DFT results

Crystal, Symmetry, Case, Method, Result
gas-phase protolysis Ti(N(CH3)2)2Cl2 + HCOOH → Ti(N(CH3)2)(HCOO)Cl2 + HN(CH3)2, -, -, ωB97X-D3(BJ), length of the reacting Ti–N bond in the first reactant 1.84 angstrom; Mayer bond order (MBO) of the reactive Ti–N bond in the first reactant 1.15; first reactant's Hirshfeld charge on titanium 0.45 e; r(H-O) for the reacting bond of reactant 2 0.97 angstrom; Mayer bond order in reactant 2 of the H–O bond involved in the reaction 0.95
Ru, #194, "Ti_Ru + N_i defect complex, 96-site supercell", r2SCAN meta-GGA, Ti–N separation in the most stable configuration found 1.98 angstrom
reactant complex of the gas-phase protolysis Ti(N(CH3)2)3Cp + CH3OH → Ti(N(CH3)2)2(CH3O)Cp + HN(CH3)2, -, singlet, ωB97X-D3(BJ), distance between the Ti and N atoms whose bond is broken in the reaction 1.97 angstrom; MBO of the Ti–N bond that breaks in the reaction 0.81; distance between the H and O atoms whose bond is broken in the reaction 0.98 angstrom; MBO of the H–O bond that breaks in the reaction 0.91; Ti–O separation for the bond created by the reaction 3.78 angstrom; bond order (Mayer) of the Ti–O bond formed on going from reactants to products 0.05
the gas-phase protolysis Ti(NH2)F3 + NH3 → Ti(NH2)2F2 + HF, -, -, ωB97X-D3(BJ), length of the new titanium–nitrogen bond in the first reaction product 1.86 angstrom; Mayer bond order of the new Ti-N bond in the first product 1.18; net atomic charge of Ti in the first product by Hirshfeld partitioning 0.69 e; length of the newly formed H–F bond in the second product 0.93 angstrom; second-product Mayer bond order for the newly created H–F bond 0.97
reaction of Ti(NH2)Cl3 with NH3 to form Ti(NH2)2Cl2 and HCl in the gas phase, -, -, ωB97X-D3(BJ), length of the new titanium–nitrogen bond in the first reaction product 1.85 angstrom; Mayer bond order of the new Ti-N bond in the first product 1.24; net atomic charge of Ti in the first product by Hirshfeld partitioning 0.51 e; length of the newly formed H–Cl bond in the second product 1.28 angstrom; second-product Mayer bond order for the newly created H–Cl bond 0.99